DFT results

Calculations on ordered Cs₀.₂₅Rb₀.₇₅F [Pm3̄m] with r2SCAN meta-GGA yield a density of 4.07 g/cm³, an energy above competing phases of 15 meV/atom and a cohesive energy of 3.66 eV/atom.
Calculations on ZnBe₂O₃ [Imm2] with r2SCAN meta-GGA yield a density of 4.43 g/cm³, an energy above competing phases of 58 meV/atom and a cohesive energy of 5.40 eV/atom.
Calculations on Mo₂CuAl₅ [P4₂/nnm] with r2SCAN meta-GGA yield a density of 5.63 g/cm³, an energy above competing phases of 33 meV/atom, a cohesive energy of 4.46 eV/atom and a states at Fermi level of 0.05 per eV per atom.
Calculations on AgCuBr₂ [I4̄2d] with r2SCAN+rVV10 yield a density of 5.39 g/cm³, an energy above competing phases of 62 meV/atom and a cohesive energy of 2.90 eV/atom.